Calculated properties

At the SCAN level, Co2CuAg in Pmm2 (remark: doubtful: it includes the strain energy of another functional's geometry) shows an enthalpy of mixing ΔH_mix from the P6̄m2 end members CoAg and CoCu of 34.60 meV atom⁻¹.